crystal  space group  functional  bandgap difference (lowest direct − fundamental, DD-r2SCANH) [eV]
K3Ta3O6(BO3)2  No. 189  DD-r2SCANH with spin-orbit coupling  0.18
Li3Cu3V2O8  No. 6  DD-r2SCANH with spin-orbit coupling  0.06